Simulation summary

We ran r²SCAN+rVV10 on the reaction Ni* + Cl* + Hhfac(g) → Ni(hfac)* + HCl(g) at the added Ni atom (originally bonded to 4 Cl) on NiCl₂(101̄4) with one added NiCl₂ unit (1.44 nm^2 surface supercell) (remark: not checked against measurements) and found that its reaction energy of ligand uptake is -0.75 eV.

When the reaction Rh(MeCp)(chd)* + O* → Rh(chd)* + cyclo[C(CH3)(O)CHCHCHCH]* on Rh(111) (chd: 1,3-cyclohexadiene) is calculated with rev-vdW-DF2 (remark: this method missed its lab check; the path may rise further; only an estimate, as no saddle converged), the reaction barrier referenced to the separately adsorbed reactants is 0.26 eV.

When the midpoint configuration between AbC AcB and AbC BaC in antiparallel-stacked bilayer HfS₂ (anion sites in capitals, lowest plane first, at a biaxial strain of +2%) is calculated with rev-vdW-DF2 in Quantum ESPRESSO on VASP's geometries (remark: not checked against measurements; sensitive to the choice of valence shells), the E − E(AbC AcB) is 11.93 meV per unit cell.

We ran r²SCAN+rVV10 on a short-circuited Al(111)/wurtzite Al₀.₆₇Sc₀.₃₃N(0001)/Al(111) capacitor (8 cation planes thick, ordered alloy with zigzag chains of the rarer cation, fcc Al strained to fit the film, abrupt single-domain model, with 1/3 F added for each outermost cation at its top interface, polarized toward the top interface, at the interface that the polarization points toward) (remark: not checked against measurements; an electrode reconstructed) and found that its Δz_max of the film's N beyond its outermost cations is -0.49 Å.

When an O atom (neighbours Ga at 1.93 Å (which has 4 O), Zn at 1.98 Å (4 O), Zn at 1.99 Å (5 O), In at 2.17 Å (6 O); 2.52 Å from the defect) at an O vacancy (charge 0; the missing O was bonded to 1 In, 1 Ga and 2 Zn; nearest metals Zn at 1.5 Å, Ga at 1.7 Å, In at 1.9 Å, Zn at 2.6 Å and Zn at 3.6 Å) in In-Ga-Zn oxide (amorphous, 2:1:2 metal atomic ratio) (spectral broadening 1 eV, measured ZnO peak used as the energy calibration standard) is calculated with r²SCAN with a full core hole (remark: such values missed their lab check; a learned potential made the glass), the O K-edge absorption threshold (taken at a cross-section of 0.25 Mb) is 532.10 eV, the absorption-weighted mean photon energy ⟨E⟩ at the O K edge from 528 to 548 eV is 538.86 eV, the O K-edge NEXAFS peak position (1st of 3) is 535.5 eV, the position of the 2nd of 3 oxygen K-edge absorption peaks is 537.8 eV and the position of the 3rd of 3 oxygen K-edge X-ray absorption peaks is 545.0 eV.

When the band of the Al-O stretch of OH bonded to two Al (mixed with the motion of the slab's own bonds; one mode per cell) at the reacting site before the step O-HfCl3* + H2O → O-HfCl2(OH)* + HCl (earlier: HfCl4 binds at O-H and loses Cl as HCl) on hydroxylated α-Al₂O₃(0001) with a bridging OH density of 15.3 nm⁻² (supercell cross-section 1.4 nm²) is calculated with PBEsol (remark: not checked against measurements; less sure, as it couples to atoms that were held), the out-of-plane IR intensity per cell is 5.1 km/mol.

When the reaction O-H* + Hf(NO3)4 → O-Hf(NO3)3* + HNO3 on a-SiO₂ with a surface OH coverage of 4.1 per nm² (simulation cell cross-section 1.45 nm²) is calculated with ωB97M-V//r²SCAN+rVV10 (remark: r2SCAN+rVV10 missed its lab check on barriers; one patch of a glass that a learned potential made; the slab has a lower form), the ETS − EIS, with the adsorbed state as initial state (IS) is 1.05 eV and the ETS − E(separated reactants) is -0.55 eV.

We ran r²SCAN + Kubo-Greenwood on PBEsol geometries on randomly distributed O interstitials in Ir (Fm3̄m) (2.9 defects per 100 lattice sites, static lattice, directionally averaged) (remark: not checked against measurements) and found that its electrical resistivity in the T → 0 limit is 14.1 μΩ-cm and its residual electrical resistivity normalized by defect concentration is 4.9 μΩ cm per % of sites.

We ran r²SCAN+rVV10 on the etch step *MoCl3 + *Cl → MoCl4(g) (the Mo is an adatom, and takes Cl from the terrace) on (110) surface of molybdenum carrying 3.6 Cl per nm² on the terrace (1.12 nm^2 surface supercell) (remark: not checked against measurements; the open-shell product is less sure) and found that its ΔE_rxn including desorption of the products is 5.84 eV and its E_des (from the most stable adsorbed form found) is 5.89 eV.

When Siᵢ in TaSi₂ (P6₂22) (interstitial void site, not a split interstitial, lowest-energy configuration found) is calculated with RPBE + dilute-defect thermodynamics with r²SCAN vibrations (remark: not checked against measurements), the base-10 logarithm of the equilibrium number of defects per lattice site at 400 °C in the stoichiometric compound is -28.6, the base-10 logarithm of the equilibrium number of defects per lattice site at 400 °C in off-stoichiometric material with 0.2 at.% excess silicon is -23.3 and the base-10 logarithm of the equilibrium number of defects per lattice site at 400 °C in off-stoichiometric material with 0.2 at.% excess tantalum is -34.9.

We ran rev-vdW-DF2 on the reaction Al(CH3CH(CH2)CH3)(CH3CH(CH3)O)* → Al(CH3CH(CH3)O)* + CH3CH(CH2)CH3* on Al-terminated Al3Ti(110) (remark: this method missed its lab check) and found that its Ea from the adsorbed reactant is 1.00 eV.

We ran r²SCAN on the Σ59 (7-13)[11-2] symmetric tilt grain boundary in rock-salt TiN and found that its nearest-neighbor N-N distance (shortest) is 2.56 Å, its min. N-Ti interatomic distance, d_min is 1.96 Å and its nearest-neighbor Ti-Ti distance (shortest) is 2.80 Å.